reaction Ru(C2H5)Cp(CO)2* → Ru(cyclo[CCHCHCHCH])(C2H5)(CO)2* + H* on Ru(10-15) precovered with 8.9 NH per nm², surface cell area 1.69 nm² by RPBE//rev-vdW-DF2 (remark: the reactant is unbound in this method, so this means little) → forward activation barrier from the adsorbed reactant 1.05 eV
corundum (aluminium oxide), complex formed by carbon replacing oxygen and a hydrogen interstitial defect (C_O–H_i), charge +1, C1 symmetry, local vibrational mode: the 3rd highest of 3, a bend or wag of H across its bond to C by PBEsol at r²SCAN's lattice → harmonic wavenumber 1078 cm⁻¹
amorphous InGaZnO4 (cooled at 3 K/ps), O atom (bonded to 3 In and 1 Ga at 1.87 to 2.43 Å), defect-free, quenched sample 2 by r²SCAN (remark: such values missed their lab check; a learned potential made the glass) → nuclear quadrupole coupling constant C_Q of ¹⁷O -2.65 MHz, quadrupolar asymmetry 0.82
H/Si(100)-(2×1) with H-Si-Si-H dimers, etch step F2(g) → F (on a further Si) + F (on the site's own Sn and its neighbour Si), with the surface's Sn-Si parted (the first reaction of F2 near the Sn-Si back bond of (*Si)2(*SiH)SnH; Sn in place of the reacting Si atom), 1.18 nm² surface cell by r²SCAN+rVV10 → change in the slab's outward dipole per simulation cell from the unreacted surface to the products before desorption -0.13 e Å
pair of neutral Ne and Ca atoms in vacuum, μ < 0 if Ca is δ−, lowest-energy electronic solution found by scalar-relativistic r²SCAN → permanent dipole moment (PDM) at R = 0.125 Å 4.90 D, permanent dipole moment (PDM) at R = 0.15 Å 4.71 D, permanent dipole moment (PDM) at R = 0.2 Å 4.49 D, permanent dipole moment (PDM) at R = 0.25 Å 3.76 D, permanent dipole moment (PDM) at R = 0.3 Å 1.35 D, permanent dipole moment (PDM) at R = 0.35 Å -1.11 D
the gas-phase reaction Co(EtCp)2 → Co + [CH3][CH2][C]1[CH][CH][CH][CH]1[CH]1[CH][CH][CH][C]1[CH2][CH3] by rev-vdW-DF2//PBE0-D3(BJ) (remark: the same calculation in ωB97M-V missed its lab check on main-group barriers; the saddle lies below the separated products; a ground state's spin is unsure; a bond opens before this saddle, over an unknown barrier; the products need a change of spin) → enthalpy barrier at 298 K for one step 252.5 kJ/mol
monoclinic zirconium oxide in P21/c, rhenium replacing zirconium (Re_Zr), spin-polarized, total moment 1 μB at charge state -2 and 0 μB at charge state -3 by r²SCAN (remark: one charge is never the lowest (negative U); the spin is unsure; this method missed its lab check) → E(3−/2−) - E_VBM 3.86 eV, E_CBM - E(3−/2−) 0.29 eV
P42/nmc tetragonal ZrO2 containing 12.5% yttrium and 6.25% tungsten on the metal sites, 0 GPa, Zr26Y4W2O64 quasirandom supercell, single configuration by GGA-PBEsol (remark: not checked against measurements; the tetragonal cell is distorted, and is tetragonal only on average) → ⟨ε_∞⟩ 5.50
amorphous indium-zinc oxide (1:1 In:Zn), O atom (bonded to 4 In at 2.15 to 2.27 Å), no defects, quench #2 by r²SCAN with semicore states (remark: such values missed their lab check; a learned potential made the glass) → nuclear quadrupole coupling constant C_Q of ¹⁷O 2.95 MHz
single Nb adatom on a pseudomorphic Nb monolayer on Mo(110) by RPBE (remark: not checked against measurements; the added element's arrangement is assumed) → lowest-barrier direction's hop activation energy 0.260 eV
gas-phase reaction Hf(NEt2)4 → Hf(NHEt)(NEt2)3 + C2H4 by transition-state theory on ωB97M-V//PBE0-D3(BJ) (remark: not checked against measurements) → lg(k∞/s⁻¹) at T = 200 °C -16.8, lg(k∞/s⁻¹) at T = 300 °C -11.6, lg(k∞/s⁻¹) at T = 400 °C -7.9
freestanding (001)-oriented monoclinic HfO2 (P21/c) thin film with a thickness of 6 cation layers, uncapped, biaxial strain: +3% by one-shot HSE06 on r²SCAN+rVV10 orbitals and geometries (remark: this method missed its lab check; the k-mesh can miss a band edge) → ionisation energy from the bulk band edge (mean of both faces) 8.29 eV
nickel monoaluminide in Pm-3m, (112)[-1-11] shear loading, all other σ_ij = 0 by r²SCAN → bond length d of the most stretched Ni–Ni pair at a shear strain of 0% 2.860 Å, bond length d of the most stretched Ni–Ni pair at a shear strain of 1.4% 2.885 Å, bond length d of the most stretched Ni–Ni pair at a shear strain of 3.5% 2.924 Å, bond length d of the most stretched Ni–Ni pair at a shear strain of 7% 2.989 Å, bond length d of the most stretched Ni–Ni pair at a shear strain of 10.5% 3.056 Å, bond length d of the most stretched Ni–Ni pair at a shear strain of 14% 3.124 Å
single Co atom adsorbed on a pseudomorphic Cu single layer on Co(0001) by transition-state theory on RPBE (remark: not checked against measurements; the added element's arrangement is assumed; only a scale, as the barrier is under 3 kT) → adatom hop rate per path along the easy diffusion direction at 25 °C 5.7e+11 s⁻¹, adatom hop rate per path along the easy diffusion direction at 100 °C 7.2e+11 s⁻¹, adatom hop rate per path along the easy diffusion direction at 250 °C 9.4e+11 s⁻¹, adatom hop rate per path along the easy diffusion direction at 400 °C 1.1e+12 s⁻¹
pentatungsten trisilicide in I4/mcm, off-center N on the Si site, the 8h Si site by LAK + defect scattering theory (remark: not checked against measurements; spin-orbit coupling would change it; another form has nearly the same energy) → average residual resistivity per at.% over crystal directions, dilute limit 49.7 μΩ cm per at.%
zincblende boron nitride, antimony replacing boron (Sb_B), q = +1, S = 1/2, n_def = 1 × 10²⁰ cm⁻³, no scattering by free electrons or holes by PBEsol (partly with r²SCAN force constants) + T-matrix and Boltzmann transport (remark: the same calculation in r2SCAN missed its lab check on dopants that give free carriers; the defect's scattering is probably a little low; leaves out scattering by the defect's spin or reorientation; from a small supercell, whose images affect the defect strongly) → lattice thermal conductivity at 300 K with defect scattering from force-constant changes only 338 W/m-K